Simulation summary

Ba3Sr3B2P2O6 in No. 187 by PBEsol+D3(BJ) => calculated E_gap 1.81 eV
FrCsPb2F6 in Fm-3m by DFT-r2SCAN => calculated direct gap Eg,dir 3.220 eV
LaNi4Ge in No. 65 by DFT-PBEsol => electronic density of states near the Fermi level (within about 0.4 eV) 0.649 states/eV per atom, highest Γ-point phonon frequency of the simulation cell 291.1 cm-1
Mg2SnPbS2Se2 in No. 8, under uniaxial strain of +1% in the [001] direction by DFT-PBEsol (remark: without LO-TO splitting) => highest-frequency Γ mode without LO–TO splitting 257 cm-1
pyrite-type TiO2 by r2SCAN+D3(BJ)-ATM => highest Γ-point phonon frequency of the simulation cell 691.3 cm-1
RbLiMgSe2 in I-4m2 by MACE-MPA-0+D3(BJ) (machine-learned potential) => c44 12.01 GPa, Poisson's ratio (Hill) 0.239, longitudinal acoustic velocity (polycrystalline average) 3.655 km s⁻¹, speed of sound (shear waves, polycrystal) 2.141 km s⁻¹, θD^el 240.0 K
FrTl2NbS4 in No. 121, under uniaxial strain of +1.6% in the [110] direction by PET-MAD-S 1.6+D3(BJ) (machine-learned potential) => elastic strain energy -1.264 meV per atom, longitudinal stress in uniaxial tension (+) or compression (−) -0.243 GPa
MgHgZnS3 in No. 44 by mTASK => calculated direct gap Eg,dir 2.666 eV